Calculated properties

- orthorhombic La2YAl3 [Cmmm]: DFT (r2SCAN) density 4.72 g/cm³
- PdRh3Se8 [C2/m]: r²SCAN+rVV10 colour CIELAB (L*) 77, colour CIELAB (a*) 0.00, colour CIELAB (b*) 0.00, colour CIELAB (C*) 0.00
- monoclinic CaSnGeO5 [C2/c]: DFT (r2SCAN) mean Bader basin volume (Ca) 12.3 Å³, mean Bader basin volume (Sn) 9.7 Å³, mean Bader basin volume (Ge) 7.8 Å³, mean Bader basin volume (O) 14.6 Å³
- triclinic ordered NiGe0.125Si0.875 [P-1]: DFT (r2SCAN) elastic constant (C45) 11.7 GPa, elastic constant (C46) 0.7 GPa, elastic constant (C56) -0.4 GPa
- monoclinic CuAg6 [C2/m]: DFT (r2SCAN) states at the Fermi level per eV per atom of its element (Cu 3d) 0.084, states at the Fermi level per eV per atom of its element (Ag 4d) 0.040
- Sr2MgPd3As4 [P-4m2]: DFT (r2SCAN) elastic constant (C11) 123 GPa, elastic constant (C12) 53.6 GPa, elastic constant (C13) 67.5 GPa, elastic constant (C33) 125 GPa, elastic constant (C44) 39.2 GPa, elastic constant (C66) 23.3 GPa
- Y2IrAl [P21/m], 193Ir Mössbauer spectrum: DFT (r2SCAN) isomer shift against Ir metal (Ir) 2.15 mm/s
- ErZnTl [P63/mmc]: DFT (r2SCAN) nearest neighbours (Zn–Tl) 2.66 Å, nearest neighbours (Er–Tl) 3.22 Å